Simulation summary

## tetragonal Zr2BiO2 [I4/mmm, No. 139], neutral Bi vacancy, cell size N_atoms = 25
r2SCAN results
largest shift of a host atom: 0.090 Å

## cubic AgCuAl6 [Fm-3m, No. 225], neutral O in an interstitial position, cell size N_atoms = 32
r2SCAN results
largest shift of a host atom: 0.377 Å

## Cs2BaSn2Te4 [C2/m], neutral Te vacancy (7-fold site), 27-atom cell
HSE06 results
largest shift of a host atom: 0.447 Å

## La4Ag2O [I4/mmm], neutral H interstitial, 35-atom cell
r2SCAN results
largest shift of a host atom: 0.168 Å

## hexagonal Ti4InSbN2 [P-6m2, No. 187], neutral native N interstitial, cell size N_atoms = 32
r2SCAN results
largest shift of a host atom: 0.482 Å

## monoclinic Ca5As4P4 [C2/m, No. 12], neutral As vacancy, cell size N_atoms = 26
r2SCAN results
largest shift of a host atom: 0.252 Å

## trigonal TlMnVBr6 [P312, No. 149], neutral H in an interstitial position, cell size N_atoms = 27
r2SCAN results
largest shift of a host atom: 0.700 Å

## orthorhombic BaMgLa2O5 [Immm, No. 71], neutral O vacancy (6-fold site), cell size N_atoms = 45
r2SCAN results
largest shift of a host atom: 0.061 Å

## trigonal SrSn2Te3 [P-3m1, No. 164], neutral O in an interstitial position, cell size N_atoms = 24
r2SCAN results
largest shift of a host atom: 0.416 Å

## tetragonal PtAgCu3 [I4mm, No. 107], neutral H in an interstitial position, cell size N_atoms = 25
r2SCAN results
largest shift of a host atom: 0.099 Å

## orthorhombic SrCa2In2Ge [Cmcm, No. 63], neutral In vacancy, cell size N_atoms = 36
r2SCAN results
largest shift of a host atom: 0.210 Å

## hexagonal Ti6TaAlC4 [P-6m2, No. 187], neutral H in an interstitial position, cell size N_atoms = 48
r2SCAN results
largest shift of a host atom: 0.059 Å